Computed values

[DFT (r2SCAN)] Na4SiO4 (P-1): magnetic moment per atom = 0.00 Bohr magnetons per atom
[DFT (r2SCAN)] GaGe5Mn6Zr (P-6m2): magnetic moment per atom = 0.00 Bohr magnetons per atom
[r2SCANh] angelellite (As2Fe4O11): magnetic moment per atom = 0.00 Bohr magnetons per atom
[r2SCAN+U] Ba2HO9V3 (P2_1/m): magnetic moment per atom = 0.00 Bohr magnetons per atom